Crystal  Symmetry  Method  Interband ε_2 at 0.5 eV  Interband ε_2 at 0.75 eV  Interband ε_2 at 1 eV  Interband ε_2 at 1.25 eV  Interband ε_2 at 1.5 eV  Interband ε_2 at 2 eV
tetragonal AgAu5Al  P4/mmm  r2SCAN  101  53  30  20  17  5.9